We ran B3LYP-D4/C-PCM on the first intermediate in the aqueous cleavage of the Si-Si bond of SiH(OH)-SiH2 in the ring SiH(OH)(SiH2)5 (a cluster model of amorphous silicon) by HF (3 further explicit waters, etchant at 1 mol/L, associative path; at this point: adduct) and found that its interatomic distance r(Si-Si) for the bond to the departing group is 2.352 Å, its new Si–F bond length is 1.801 Å and its angle between the newly formed bond and the leaving-group bond is 90 degrees.
We ran B3LYP-D4/C-PCM on the third transition state in the aqueous cleavage of the Si-Si bond of SiH3-SiH3 (a cluster model of silicon) by OH⁻ (4 further explicit waters, etchant at 1 mol/L, associative path; at this point: H transfer) and found that its interatomic distance r(Si-Si) for the bond to the departing group is 4.136 Å and its imaginary-mode frequency νi (magnitude) is 756 cm⁻¹.